DFT results

Q: What does LAK with a full core hole on r2SCAN geometries give for an O atom (neighbours Ga at 1.87 Å (which has 4 O), Zn at 1.99 Å (4 O), In at 2.04 Å (5 O)) in InGaZnO4 (amorphous, quench rate = 3 K/ps) (sample 2, generated by quenching, no defect introduced, smeared by 1 eV, energy axis anchored to the peak position measured for ZnO) (remark: such values missed their lab check; a learned potential made the glass)?
A: The onset energy of the oxygen K-edge NEXAFS spectrum at the 0.25 Mb level is 531.67 eV, the center of gravity of the O K-edge absorption from 528 to 548 eV is 538.27 eV, the O K-edge XAS peak position (1st of 2 peaks) is 534.7 eV and the O K-edge absorption peak energy (2nd of 2 peaks) is 544.7 eV.